compound; space group; method; ρ [g/cm^3]; formation energy ΔE_cp relative to the most competing phases [meV atom⁻¹]; cohesion energy [eV/atom]
Cs2ZnGeTe4; C2/c; r2SCAN+rVV10; 4.86; -2; 2.92